First-principles data

- ilmenite-type MgSnO₃ [R3̄]: GGA-PBEsol second-order elastic constant C33 227.0 GPa, second-order elastic constant C44 70.84 GPa